2H-SiC (P63mc) (started as wurtzite) was studied in DFT-PBEsol, where its energy difference ΔE with respect to the R3m phase equals -744.1 meV per atom.